Calculated properties

r2SCAN meta-GGA run on Bi₂Ta₆O₁₉ in P6₃/mcm, hexagonal finished: density of states at the Fermi energy including spin-orbit interaction = 0.011 per eV per atom
r2SCAN meta-GGA run on SrPd₂SnSi in P4/nmm, tetragonal finished: mean Bader charge on strontium atoms = 1.41 e, mean Bader charge on palladium atoms = -0.89 e, mean Bader charge on tin atoms = 0.06 e, mean Bader charge on silicon atoms = 0.30 e